| Compound | Space group | System | Method | Remark | Ballistic conductance per width (Fermi level shifted by -0.2 eV) [G₀/nm] | Ballistic conductance per width (Fermi level shifted by -0.1 eV) [G₀/nm] | Ballistic conductance per width (Fermi level shifted by +0.1 eV) [G₀/nm] | Ballistic conductance per width (Fermi level shifted by +0.2 eV) [G₀/nm] |
|---|---|---|---|---|---|---|---|---|
| PtAl | P213 | free-standing 0.73 nm thick (100) film, 6 atomic layers, both faces Al/Pt-terminated and cut 0.92 Å above the next Al/Pt layer, with 4.2 F atoms/nm² adsorbed in an ordered layer on the top face, 300 K, current along the more conductive in-plane <100> axis | RPBE on rescaled r2SCAN geometries | not checked against measurements | 3.81 | 3.52 | 3.79 | 4.02 |
| ScAl | #221 | freestanding 0.24-nm-thick (110)-oriented thin film, 1-atomic-layer slab, [001] transport direction, 300 K | r2SCAN meta-GGA | not checked against measurements; the relaxation wasn't fully converged; magnetic here, unlike the bulk, perhaps spuriously | 4.25 | 4.23 | 3.79 | 3.61 |